First-principles data

| Formula | Space group | Case | Method | Index of refraction n(λ → ∞) at the independent-particle level | Static birefringence Δn (IPA) |
|---|---|---|---|---|---|
| Ca2BiCl | R-3m | gap: HSE06, wavelength: 589, thickness: 500 | r2SCAN+rVV10 with independent particles and HSE06's gap, at long wavelengths | 2.67 | 0.049 |